First-principles data

At the DFT (r2SCAN) level, a rhombohedral LaLuO3(02-21) slab in R-3 shows a surface energy γ of 0.85 J m-2. At the DFT (r2SCAN) level, SrPb2V2O8 in R-3m shows a theoretical density of 6.50 g/cm3, an energy relative to competing phases of 13 meV/atom and an E_coh of 5.45 eV/atom.